Within DFT-PBEsol, tetragonal Cu2PtSc (P4/mmm, No. 123) is found to have a formation energy per atom of -0.49 eV atom⁻¹.
Within DFT-PBEsol, Zr2MnFeIr2Al2 (P-4m2) is found to have a bulk elastic modulus of 201 GPa.
Within DFT (LDA), monoclinic Ge2SnSSe2 (C2, No. 5) (C2 order with 50% unlike pairs) (remark: doubtful: it relaxed to a cell whose proportions differ from the given one's by over 8%) is found to have a formation energy per atom of -0.29 eV atom⁻¹.
hexagonal ReTe2 (P6_3/mmc, No. 194) was studied in r2SCAN+rVV10, where its mean atomic volume equals 26.4 Å³ per atom.
tetragonal Pd7Fe (I4/mmm, No. 139) was studied in DFT-r2SCAN, where its mean density of states in a window of roughly ±0.2 eV centred on EF equals 0.716 states/eV per atom, its spin polarisation near the Fermi level equals -49.45 % and its largest atomic spin magnetic moment equals 3.666 μ_B.
cubic Pt6Ti2B (Fm-3m, No. 225) was studied in PBEsol+SOC, where its total magnetic moment per atom equals 0.25 μB/atom.
Within r2SCAN+rVV10, monoclinic H8Mn3P2O12 (P2_1/c, No. 14) (remark: not the ground state) is found to have a total magnetic moment per atom of 0.60 μB/atom.
orthorhombic AgCu3O4 (Fmmm, No. 69) was studied in DFT-r2SCAN, where its unit-cell parameter a equals 5.701 angstrom, its b-axis lattice constant equals 6.387 angstrom, its c equals 10.26 angstrom, its volumetric mass density equals 6.443 g/cc and its nearest-neighbor distance averaged over all atoms equals 1.945 angstrom.
Within DFT-PBEsol, Co4Ga (I4/m) (-2.4% biaxial strain in the (001) plane) is found to have a total magnetic moment per atom of 1.03 μB/atom.
Within DFT-PBEsol, rhombohedral GaCo2Fe2 (R-3m, No. 166) is found to have a mean density of states in a window of roughly ±0.2 eV centred on EF of 0.574 states/eV per atom, a spin polarisation near the Fermi level of -25.04 %, a largest atomic spin magnetic moment of 2.423 μ_B, a magnetocrystalline anisotropy energy (positive for an easy axis) of 0.100 meV per atom, an E_MCA/V (easy axis positive) of 1.429 MJ/m³ and a μ_orb of the most magnetic element of 0.053 μ_B.
Within DFT-r2SCAN, rhombohedral TiBi2SrO6 (R3, No. 146) (at 12 GPa) is found to have a mh* (harmonic average over directions) of 2.708 mₑ.
orthorhombic Ag2PbGeO4 (I222, No. 23) (at 8 GPa) was studied in SCAN, where its computed band-gap energy equals 0.84 eV.
tetragonal In3Cr4Hf (P4/mmm, No. 123) was studied in DFT-HSE06 (remark: doubtful: it relaxed to a cell whose proportions differ from the given one's by over 8%), where its formation energy per atom equals 0.09 eV atom⁻¹.
BaCa4Te3Se2 (Cm) (-1.2% biaxial strain in the (010) plane) was studied in optB88-vdW, where its computed Eg^dir equals 2.350 eV.
rhombohedral C3H12AlN (R3m, No. 160) (+1.2% biaxial strain in the (11-20) plane) was studied in PET-OMat-S+D3(BJ) (machine-learned potential), where its ΔE vs. the undeformed cell equals 0.089 meV per atom and its mean biaxial stress (tension positive) equals 0.192 GPa.
orthorhombic AuKSe (Cmcm, No. 63) was studied in BEEF-vdW, where its formation energy per atom equals -0.78 eV atom⁻¹.
tetragonal CuNpPO (P4/nmm, No. 129) was studied in MACE-MPA-0 (machine-learned potential), where its formation energy per atom equals -1.61 eV atom⁻¹.
rhombohedral Fe6Si (R-3m, No. 166) (spins ferromagnetic) was studied in rSCAN, where its mean density of states in a window of roughly ±0.2 eV centred on EF equals 0.622 states/eV per atom, its spin polarisation near the Fermi level equals -40.89 % and its largest atomic spin magnetic moment equals 2.613 μ_B.
Within DFT-HSE06, monoclinic SnSi5 (P2/c, No. 13) is found to have a computed Eg^dir of 0.778 eV.
tetragonal Tl2PdF5 (P4/mmm, No. 123) was studied in DFT-r2SCAN, where its mean atomic volume equals 18.9 Å³ per atom.
Within DFT-HSE06, tetragonal Pd2TiHfGe4 (P4mm, No. 99) is found to have a formation energy per atom of -0.55 eV atom⁻¹.
Within DFT-PBEsol, tetragonal Al6ScY (P4/mmm, No. 123) is found to have a mean atomic volume of 17.8 Å³ per atom.
rhombohedral Zn5Hg2S5Se2 (R3m, No. 160) was studied in DFT-r2SCAN, where its formation energy per atom equals -0.70 eV atom⁻¹.
orthorhombic Zn2BaO3 (Immm, No. 71) was studied in DFT-PBEsol, where its εs equals 26.0.